[r2SCAN meta-GGA] intermetallic RhZnGa (C2/m, no. 12): average Bader volume of Rh = 17.2 Å³, average Bader volume of Zn = 12.2 Å³, average Bader volume of Ga = 12.3 Å³
[r2SCAN meta-GGA] O3-NaScO2: average Bader volume of Na = 7.9 Å³, average Bader volume of Sc = 8.4 Å³, average Bader volume of O = 15.1 Å³